At the LAK level, a sheet of WMo3SSe7 (-2% equibiaxial in-plane strain) shows an orientationally averaged effective hole mass (harmonic average) of 0.586 m_e, an E_strain of 12.40 meV per atom and a mean in-plane stress (σ_xx + σ_yy)/2 (negative in compression) of -3.108 N/m.